Computed values

crystal, symmetry, method, remark, DOS near EF (about ±0.2 eV) [states/eV per atom], mean magnitude of the group velocity on the Fermi surface [10⁵ m/s]
L12 Ni3Ge, No. 221, r²SCAN, "doubtful: the average over energy may be far from the value at the Fermi level itself, and can even change the other way", 0.574, 1.542